DFT results

We ran GGA-PBEsol on the band of the C-O stretch of CO bonded to Ru (the higher in wavenumber of 2 such; one mode per cell) at the reacting site after the step Ru(dmbd)(CO)3 → Ru(dmbd)(CO)2* + CO (dmbd = 2,3-dimethylbutadiene) on β-Si3N4(0001) (NH2: 6.0 nm⁻², NH: 6.0 nm⁻²) (cell area 1.5 nm²) (remark: the product may have lower forms) and found that its mean length of the stretching bonds is 1.169 Å.
When the reaction C=C + NH3 → C(NH2)-CH of one molecule with one C=C bond in hydrogenated amorphous carbon with 36 atomic percent hydrogen (simulated as C96H54) (at one 1.35 Å bond picked as typical, with the attacked C bonded to 3 C, and the double bond's other C to 1 H and 2 C at angles of 120° and 124° to the bond) is calculated with PBE0-D3(BJ) on r2SCAN+rVV10 geometries (remark: barely checked against measurements; the glass is a bond-switching model; probably about 0.2 eV too low, to judge by coupled cluster on molecules), the transition-state energy (relative to the free gas and the empty glass) is 3.31 eV and the activation barrier (from the molecule's lowest state beside the bond) is 3.72 eV.
When the ligand transfer F* + SiCl3(CH3) → Cl* + SiFCl2(CH3), which hands Cl to a top Zr atom (originally bonded to 5 F and 3 O) on fluorine-terminated m-ZrO2(-111) with a F surface density of 18.0 nm⁻² (1.33 nm² surface cell) is calculated with transition-state theory on HSE06-D3(BJ)//r2SCAN+rVV10 (remark: r2SCAN+rVV10 missed its lab check on barriers; a higher saddle may lie on the way; the starting site has a lower form; the surface is metastable, as it has a lower form), the log10 of the rate of crossing the barrier in s⁻¹ (from the gas at 1 Torr, per free site, 150 °C) is -3.6, the log10 of the rate of crossing the barrier in s⁻¹ (from the gas at 1 Torr, per free site, 250 °C) is -2.9, the log10 of the rate of crossing the barrier in s⁻¹ (from the gas at 1 Torr, per free site, 350 °C) is -2.3, the log10 of the rate constant of crossing the barrier in s⁻¹ (from the adsorbed state, 150 °C) is 0.7, the log10 of the rate constant of crossing the barrier in s⁻¹ (from the adsorbed state, 250 °C) is 2.8 and the log10 of the rate constant of crossing the barrier in s⁻¹ (from the adsorbed state, 350 °C) is 4.2.
When a Ga atom (in C2H6Ga; bonded to 2 C, and to 3 Pt of the surface) of the adsorbed product of the step GaMe3 → GaMe2* + Me* on clean Pt(111) (areal coverage of 0.94 per square nanometer) is calculated with PBEsol ΔSCF on r2SCAN+rVV10 geometries (remark: its lab check passed, but had no case like this; the program warned about the relaxation's electronic state; its calibration, in a metal, may not carry over; the product may have lower forms), the core-level Ga 2p3/2 binding energy (from the Fermi level, calibrated to one measured line) is 1115.81 eV.